DFT results

Crystal; System; Method; Remark; Result
otherwise clean AlAs(110) surface; "reaction AsH3(g) + CH3* → AsH2* + CH4(g) (exchange with a surface group; the molecule's H atom bonds to the surface group's C atom, and the rest of the molecule stays on the surface) at a surface Al atom, H adsorbed on a neighbouring As atom, 1.36 nm² slab cell"; HSE06-D3(BJ)//r2SCAN+rVV10; not checked against measurements; "adsorption energy before reaction (negative if bound) -1.13 eV; E(separated products) − E(separated reactants) -0.56 eV; E(adsorbed products) − E(separated reactants), before desorption -0.89 eV; desorption energy of the gas-phase product 0.33 eV"
otherwise H-passivated Si(110) surface; reaction Ge2H6(g) → GeH3* + GeH3* (dissociative adsorption) at two bonded surface atoms (bare Si and bare Si), in-plane supercell area 1.25 nm²; RPBE//r2SCAN+rVV10; not checked against measurements; "adsorption energy before reaction (negative if bound) 0.13 eV; energy change from the separated reactants to the product, at the best site located -1.48 eV"
otherwise H-covered Si(001)-2×1, with one Ga atom in the nearest like top site that isn't bonded to the site; reaction SiH2Cl2(g) → SiH2Cl* + Cl* (dissociative adsorption) at the two atoms of one dimer (bare Si and bare Si), no H on Ga, 2.36 nm² cell; HSE06-D3(BJ)//r2SCAN+rVV10 with a ωB97M-V cluster correction; not checked against measurements; "adsorption energy before reaction (negative if bound) -0.61 eV; energy of the product relative to the separated reactants -2.51 eV"
α-cristobalite SiO2(101) with 4.9 single silanols per nm²; "reaction O-Hf(NEtMe)3* + iPrOH → O-Hf(NEtMe)2(OiPr)* + HNEtMe (co-reactant's ligand exchange; following O-H* + Hf(NEtMe)4 → O-Hf(NEtMe)3* + HNEtMe; the grafted Hf is bonded to one O and one OH of the surface), 1.63 nm² cell"; ωB97M-V//r2SCAN+rVV10; not checked against measurements; "adsorption energy before reaction (negative if bound) -0.97 eV; E(separated products) − E(separated reactants) -0.41 eV; energy of the separated products relative to the separated reactants, at the best site found -0.85 eV; E(adsorbed products) − E(separated reactants), before desorption -1.12 eV; desorption energy of the gas-phase product 0.70 eV"
bare amorphous Al2O3; ligand transfer O* + NbF5 → O-NbF4* + F*, which hands F to a top Al atom (originally bonded to 3 O), 1.11 nm² cell; rev-vdW-DF2//r2SCAN+rVV10; "not checked against measurements; a ligand has nearly transferred in the adsorbed state; one patch of a glass that a learned potential made; other bonds change too"; adsorption energy before reaction (negative if bound) -2.68 eV
(0001) surface of β-Si3N4 terminated by F (6.0 nm⁻²) and NH (6.0 nm⁻²); "etch step (*N)2SiF2 + HF(g) → (*N)SiF3 + *NH (HF breaking the Si-N back bond; once the site has reacted with 1 HF; the site also has a dative bond to *NH2), A_cell = 1.50 nm²"; HSE06-D3(BJ)//r2SCAN+rVV10 with a ωB97M-V cluster correction; "not checked against measurements; a lower adsorbed state, with the proton already passed, may exist"; reactant adsorption energy (negative if bound) -0.34 eV
pristine anatase TiO2(101); etch step HF(g) → F (on 1 Ti) + H (on 1 O) (HF splitting its H-F bond, starting over Ti and O), 1.16 nm² slab cell; HSE06-D3(BJ)//r2SCAN+rVV10; not checked against measurements; "adsorption energy before reaction (negative if bound) -0.56 eV; E(product) − E(separated reactants) -1.08 eV"
H-passivated Si(001)-(2×1); "reaction Ge2H6(g) + H* → GeH3* + GeH4(g) (exchange with a surface group; the molecule's Ge atom gives one of its own H atoms to the leaving group, and takes the surface's) at a surface Ge atom next to Ge, in-plane supercell area 2.36 nm²"; HSE06-D3(BJ)//r2SCAN+rVV10; not checked against measurements; "adsorption energy before reaction (negative if bound) -0.54 eV; E(separated products) − E(separated reactants) -0.37 eV; E(adsorbed products) − E(separated reactants), before desorption -0.69 eV; desorption energy of the gas-phase product 0.32 eV"
otherwise H-passivated Ge(110) surface; reaction SbH3(g) → SbH2* + H* (dissociative adsorption) at two bonded surface atoms (bare Ge and bare Ge), in-plane supercell area 1.36 nm²; HSE06-D3(BJ)//r2SCAN+rVV10 with a ωB97M-V cluster correction; not checked against measurements; "adsorption energy before reaction (negative if bound) -0.81 eV; energy of the product relative to the separated reactants -2.22 eV"
hydroxylated m-HfO2(001) with 7.6 bridging OH groups per nm²; "reaction O-H* + Si2Cl6 → O-Si(SiCl3)Cl2* + HCl (first ligand exchange; SiCl3 = trichlorosilyl), in-plane supercell area 1.06 nm²"; ωB97M-V//r2SCAN+rVV10; not checked against measurements; "adsorption energy before reaction (negative if bound) -2.40 eV; energy of the separated products relative to the separated reactants, at the best site found -2.13 eV"
α-AlF3(01-12) with one added AlF3 unit; ligand transfer F* + Hacac → acac* + HF, which hands acac to the added Al atom (originally bonded to 5 F), 1.92 nm² cell; RPBE//r2SCAN+rVV10; not checked against measurements; "adsorption energy before reaction (negative if bound) -0.91 eV; energy of reaction between the separated reactants and the separated products 0.21 eV; energy of the adsorbed products relative to the separated reactants, before desorption 0.02 eV; desorption energy of the volatile product 0.20 eV; ΔEr between separated reactants and separated products, surface in its lowest-lying structure found 0.52 eV"
bare tungsten (110) facet; etch step HF(g) → F (on 1 W) + H (on 2 W) (HF breaking its H-F bond), 1.13 nm² slab cell; r2SCAN+rVV10; not checked against measurements; "adsorption energy before reaction (negative if bound) -0.41 eV; E(product) − E(separated reactants) -2.03 eV"
pseudomorphic Si0.75Ge0.25(001)-2×1 on the Si lattice (−1.0% strain), with co-adsorbed H on sites surrounding the reaction site; "reaction Ge2H6(g) → GeH3* + GeH3* (dissociative adsorption; GeH3 goes to the Ge atom and GeH3 to the Si atom) at the two atoms of one dimer (bare Si and bare Ge), in-plane supercell area 2.36 nm²"; ωB97M-V//r2SCAN+rVV10; "not checked against measurements; one random arrangement of the alloy"; "adsorption energy before reaction (negative if bound) -0.69 eV; energy change from the separated reactants to the product, at the best site located -2.53 eV"
adsorbate-free InP(110); "reaction SiH4(g) → SiH3* + H* (dissociative adsorption; SiH3 goes to the P atom and H to the In atom) at two top atoms that surface each other across a trough (bare In and bare P), A_cell = 1.47 nm²"; r2SCAN+rVV10; not checked against measurements; "reactant adsorption energy (negative if bound) -0.36 eV; energy of reaction from isolated reactants to product -0.34 eV"
hydroxylated h-La2O3(0001) with 10.0 OH/nm²; reaction O-H* + AlMe2(OiPr) → O-AlMe(OiPr)* + CH4 (first ligand exchange), in-plane supercell area 1.20 nm²; r2SCAN+rVV10; not checked against measurements; "adsorption energy before reaction (negative if bound) -2.96 eV; E(separated products) − E(separated reactants) -3.65 eV; energy of the separated products relative to the separated reactants, at the best site found -3.84 eV; E(adsorbed products) − E(separated reactants), before desorption -3.89 eV; desorption energy of the gas-phase product 0.24 eV"
Mo(110), with half a layer of O in threefold hollows (2×1); etch step HF(g) → F (on 2 Mo) + H (on 1 O) (HF splitting its H-F bond, starting over Mo and O), 1.12 nm² slab cell; RPBE//r2SCAN+rVV10; not checked against measurements; "adsorption energy before reaction (negative if bound) -0.02 eV; E(product) − E(separated reactants) -0.33 eV"
clean Si(001)-2×1 with a single Sb atom at the nearest non-bonded equivalent surface site; reaction GeH4(g) → GeH3* + H* (dissociative adsorption) at the two atoms of one dimer (bare Si and bare Si), in-plane supercell area 2.36 nm²; rev-vdW-DF2//r2SCAN+rVV10; not checked against measurements; "adsorption energy before reaction (negative if bound) -0.36 eV; energy of the product relative to the separated reactants -2.22 eV"
fluorinated (-111) facet of m-ZrO2 carrying 18.0 F per square nanometre; ligand transfer F* + SiCl2(CH3)2 → Cl* + SiFCl(CH3)2, which hands Cl to a top Zr atom (originally bonded to 5 F and 3 O), 1.33 nm² slab cell; rev-vdW-DF2//r2SCAN+rVV10; "not checked against measurements; the starting site has a lower form; the surface is metastable, as it has a lower form"; "adsorption energy before reaction (negative if bound) -0.46 eV; energy of the adsorbed products relative to the separated reactants, before desorption -0.28 eV; ΔEr between separated reactants and separated products, surface in its lowest-lying structure found -0.03 eV"
(100)-oriented HfF4 surface; ligand transfer F* + AlCl(CH3)2 → CH3* + AlFCl(CH3), which hands CH3 to a top Hf atom (originally bonded to 6 F), 1.52 nm² slab cell; HSE06-D3(BJ)//r2SCAN+rVV10; not checked against measurements; "adsorption energy before reaction (negative if bound) -1.74 eV; energy of reaction between the separated reactants and the separated products 0.31 eV; energy of the adsorbed products relative to the separated reactants, before desorption -1.46 eV; desorption energy of the volatile product 1.77 eV"
clean (10-10)-oriented GaN surface; "reaction B(C2H5)3(g) → B(C2H5)2* + C2H5* (dissociative adsorption; B(C2H5)2 goes to the N atom and C2H5 to the Ga atom) at two bonded surface atoms (bare Ga and bare N), in-plane supercell area 1.32 nm²"; HSE06-D3(BJ)//r2SCAN+rVV10; not checked against measurements; "adsorption energy before reaction (negative if bound) -1.78 eV; energy of the product relative to the separated reactants -2.90 eV"
bare (010) surface of α-MoO3; ligand transfer O* + Htfac → O-H* + tfac* (tfac = trifluoroacetylacetonate), which hands tfac to a top Mo atom (originally bonded to 6 O), 1.29 nm² slab cell; r2SCAN+rVV10; "not checked against measurements; the slab may be too thin"; "adsorption energy before reaction (negative if bound) -0.42 eV; E(product) − E(separated reactants) 0.13 eV"
hydroxylated bixbyite In2O3(111) surface with a bridging OH density of 3.4 nm⁻²; reaction O-H* + InMe3 → O-InMe2* + CH4 (first ligand exchange), in-plane supercell area 1.78 nm²; ωB97M-V//r2SCAN+rVV10; not checked against measurements; "adsorption energy before reaction (negative if bound) -1.56 eV; E(separated products) − E(separated reactants) -1.19 eV; energy of the separated products relative to the separated reactants, at the best site found -2.01 eV; E(adsorbed products) − E(separated reactants), before desorption -1.48 eV; desorption energy of the gas-phase product 0.30 eV"
(001)-oriented CuCl2 surface; ligand transfer Cl* + Al(CH3)3 → CH3* + AlCl(CH3)2, which hands CH3 to a top Cu atom (originally bonded to 4 Cl), 1.67 nm² slab cell; rev-vdW-DF2//r2SCAN+rVV10; "not checked against measurements; a lower magnetic state may exist; its electronic state is in doubt"; "adsorption energy before reaction (negative if bound) -0.55 eV; energy of reaction between the separated reactants and the separated products -0.67 eV; energy of the adsorbed products relative to the separated reactants, before desorption -0.95 eV; desorption energy of the volatile product 0.27 eV"
clean Si(001)-(2×1); "reaction PH3(g) → PH2* + H* (dissociative adsorption; PH2 goes to the Si atom and H to the As atom) at the two atoms of one dimer (bare Si and bare As), in-plane supercell area 2.36 nm²"; rev-vdW-DF2//r2SCAN+rVV10; "not checked against measurements; the adsorbed state is at another site"; adsorption energy before reaction (negative if bound) -1.15 eV
otherwise H-covered 4H-SiC(0001) with bilayer steps; "reaction SiCl4(g) → SiCl3* + Cl* (dissociative adsorption; SiCl3 goes to the Si atom and Cl to the C atom) at an atom of a step's edge and a top atom bonded to it (bare C and bare Si), 2.62 nm² cell"; r2SCAN+rVV10; not checked against measurements; "adsorption energy before reaction (negative if bound) -0.53 eV; energy of the product relative to the separated reactants -0.85 eV"
bare palladium (111) facet; etch step SF6(g) → F (on 1 Pd) + F (on 3 Pd) + SF4 (on 1 Pd), where the SF4 is held only through its F, with no bond from its S to the surface (SF6 breaking its S-F bond), 1.05 nm² slab cell; RPBE//r2SCAN+rVV10; "not checked against measurements; its electronic state is in doubt"; "adsorption energy before reaction (negative if bound) 0.23 eV; E(product) − E(separated reactants) 0.15 eV"